First-principles data

Compound & Case & Theory & Remark & Result \\
\hline
β-Si$_3$N$_4$(0001) functionalized with NH$_2$ at 6.0/nm² and NH at 6.0/nm² & band of the symmetric Si-N stretch of NH bonded to two Si (mixed with the symmetric Si-O stretch of O bonded to C and Si; one mode per cell) at the reacting site after the step N-H* + SiPh(OMe)3 → N-SiPh(OMe)2* + MeOH, 1.5 nm² supercell & r2SCAN+rVV10 & the product may have lower forms & average interatomic distance in the bonds that stretch 1.722 Å; longitudinal interatomic force constant (Cartesian IFC) of the bond 18.9 eV/Å²; assigned motion's contribution to the vibrational band 33 % \\
α-cristobalite SiO$_2$(101) slab bearing 4.9 single silanols (≡Si-OH) per square nanometer of surface & band of the Si-O stretch of OH bonded to Hf and Si (mixed with the torsion of OH bonded to Si; 2 modes per cell) at the reacting site before the step Hf-O-H* + Zr(NMe2)4 → Hf-O-Zr(NMe2)3* + HNMe2 (earlier: HfCl4 binds at O-H and loses Cl as HCl, then H2O replaces the grafted group's Cl with OH, releasing HCl (three times)), 1.6 nm² supercell & DFT-PBEsol & - & average interatomic distance in the bonds that stretch 1.679 Å \\
clean (2 × 1) Si(001) surface & band of the Si-H stretch of SiH bonded to B, C and two Si (one mode per cell) at the reacting site after the step BH3(g) → BH2* + H* (at the two atoms of one dimer (bare Si and bare C)), 2.4 nm² supercell & r2SCAN+rVV10 & the product may have lower forms & average interatomic distance in the bonds that stretch 1.505 Å; longitudinal interatomic force constant (Cartesian IFC) of the bond 14.7 eV/Å² \\
amorphous InGaZnO$_4$ surface with 6.9 OH groups per nm² & band of the Ga-O stretch of OH bonded to Ga (mixed with the bend of OH bonded to two Zn; the lower in wavenumber of 2 such; 2 modes per cell) at the reacting site before the step O-H* + AlMe3 → O-AlMe2* + CH4, 1.2 nm² supercell & r2SCAN+rVV10 & one small patch, and a learned potential made the glass & average interatomic distance in the bonds that stretch 1.824 Å; longitudinal interatomic force constant (Cartesian IFC) of the bond 16.5 eV/Å²; assigned motion's contribution to the vibrational band 49 % \\
bare Ru(0001) surface & band of the antisymmetric C-H stretch of CH2 bonded to O and Ru (one mode per cell) at the reacting site after the step OMe* → H2C=O* + H* (earlier: OMe is adsorbed alone), 1.0 nm² supercell & rev-vdW-DF2 & the product may have lower forms & average interatomic distance in the bonds that stretch 1.105 Å \\
hydroxylated (-111)-oriented monoclinic HfO$_2$ surface with 2.3 × 10¹⁴ terminal and 2.3 × 10¹⁴ bridging OH per cm² & band of the Hf-O stretch of OH bonded to Hf (mixed with the torsion of OH bonded to Hf; one mode per cell) at the reacting site before the step O-H* + AlMe3 → O-AlMe2* + CH4, 1.3 nm² supercell & rev-vdW-DF2 & - & average interatomic distance in the bonds that stretch 2.050 Å \\
bare Mo(110) surface & band of the antisymmetric C-H stretch of CH3 bonded to In (2 modes per cell) at the reacting site after the step InMe3 → InMe2* + Me*, 1.1 nm² supercell & rev-vdW-DF2 & the product may have lower forms & average interatomic distance in the bonds that stretch 1.099 Å \\